{"formula": "α-YDS", "sg": "P-1", "xc": "r2SCAN meta-GGA", "Y-projected mean phonon frequency [cm⁻¹]": 181, "Si-projected mean phonon frequency [cm⁻¹]": 589, "O-projected mean phonon frequency [cm⁻¹]": 493}
{"formula": "arsenopyrite-type RuSbTe", "sg": "P21/c", "xc": "r2SCAN with spin–orbit coupling", "remark": "The undoped crystal's own electrons and holes change the coefficient by 10 μV/K or more up to 10¹⁸ per cm³ at 600 K and up to 10¹⁹ at 900 K, and the second set's often at heavier doping and lower temperature too. Those values hang on the gap, and on giving electrons and holes the same relaxation time. r2SCAN usually makes a gap too narrow. HSE06 gives these bands a gap of 1.05 eV", "electrical conductivity per relaxation time σ/τ of the undoped material at 600 K [×10¹⁸ per Ω m s]": 0.011, "electrical conductivity per relaxation time σ/τ of the undoped material at 900 K [×10¹⁸ per Ω m s]": 0.18}
{"formula": "orthorhombic SrAlON", "sg": "Pca2_1", "case": "calculated at 600 K", "xc": "r2SCAN meta-GGA", "median mean free path of heat-carrying phonons [nm]": 3.1, "median phonon group velocity (heat-carrying modes) [km s⁻¹]": 2.8, "τ_median of heat-conducting phonons [ps]": 1.4}
{"formula": "monoclinic Cd2(SO4)(OH)2", "sg": "C2/c", "case": "holes", "xc": "r2SCAN with spin–orbit coupling", "S at carrier concentration 1e+18 cm⁻³ and T = 900 K [μV/K]": 780, "S at carrier concentration 1e+19 cm⁻³ and T = 900 K [μV/K]": 582, "S at carrier concentration 1e+20 cm⁻³ and T = 900 K [μV/K]": 385, "S at carrier concentration 1e+21 cm⁻³ and T = 900 K [μV/K]": 194}
{"formula": "hexagonal RbSnIO6", "sg": "P6_322", "xc": "r2SCAN meta-GGA", "frequency ω of the strongest infrared-active mode [cm⁻¹]": 540, "absolute infrared intensity of the most intense band [km/mol]": 2431, "total infrared absorption intensity [km/mol]": 4345, "highest polar longitudinal optical phonon frequency [cm⁻¹]": 709}
{"formula": "Zn3MoN4", "sg": "Pmn21", "case": "at 300 K", "xc": "r2SCAN meta-GGA", "third-order anharmonic force in classically sampled thermal configurations as a percent of the harmonic force": 16, "percentage contribution of four-phonon processes to the scattering of heat-carrying phonons": 7, "percentage contribution of tunneling to thermal conductivity": 1}
{"formula": "trigonal Ti3TaAl2C2", "sg": "P3m1", "xc": "r2SCAN meta-GGA", "unscreened plasma energy ħω_pl [eV]": 3.3, "vF,rms [×10⁶ m/s]": 0.42, "N_↑(EF) + N_↓(EF) [per eV per atom]": 0.32, "electron-phonon interaction constant λel-ph": 0.19, "transport EPC parameter": 0.21, "phonon energy at which the cumulative transport electron-phonon coupling reaches half its total [meV]": 32}
{"formula": "cubic Ca6Si2NF", "sg": "Fm-3m", "xc": "HSE06 with spin–orbit coupling", "ni at 300 K [cm⁻³]": 1.9e+13, "ni at 600 K [cm⁻³]": 4e+16, "ni at 900 K [cm⁻³]": 7.2e+17}
{"formula": "V3O7", "sg": "Pmmn", "case": "at 600 K", "xc": "r2SCAN+U+rVV10", "single-grain lattice thermal conductivity κl (a axis, 100 nm grain) [W/m·K]": 4.8, "b-axis lattice thermal conductivity of a single 100 nm grain [W/m·K]": 3.1, "c-axis lattice thermal conductivity of a single 100 nm grain [W/m·K]": 1.9}
{"formula": "Mg3CdO4", "sg": "Pmn21", "case": "at 600 K", "xc": "r2SCAN meta-GGA", "single-grain lattice thermal conductivity κl (a axis, 100 nm grain) [W/m·K]": 5.6, "b-axis lattice thermal conductivity of a single 100 nm grain [W/m·K]": 4.6, "c-axis lattice thermal conductivity of a single 100 nm grain [W/m·K]": 7.1}
{"formula": "cubic Rb2TiBr6 (rubidium hexabromotitanate(IV))", "sg": "Fm-3m", "case": "conduction electrons", "xc": "r2SCAN with spin–orbit coupling", "remark": "The undoped crystal's own electrons and holes change the coefficient by 10 μV/K or more up to 10¹⁸ per cm³ at 900 K, and the second set's often at heavier doping and lower temperature too. Those values hang on the gap, and on giving electrons and holes the same relaxation time. r2SCAN usually makes a gap too narrow. HSE06 gives these bands a gap of 2.51 eV", "S at carrier concentration 1e+18 cm⁻³ and T = 600 K [μV/K]": -791, "S at carrier concentration 1e+19 cm⁻³ and T = 600 K [μV/K]": -593, "S at carrier concentration 1e+20 cm⁻³ and T = 600 K [μV/K]": -394, "S at carrier concentration 1e+21 cm⁻³ and T = 600 K [μV/K]": -196}
{"formula": "orthorhombic K2C2O4 (potassium ethanedioate)", "sg": "Pbam", "xc": "r2SCAN meta-GGA", "peak center of the strongest Raman line [cm⁻¹]": 78, "area percentage of the strongest Raman peak": 48, "Raman scattering efficiency S of the strongest mode [×10⁻⁹ per cm per sr]": 140, "total Raman scattering efficiency [×10⁻⁹ per cm per sr]": 290, "average electronic contribution to the dielectric constant": 2.33}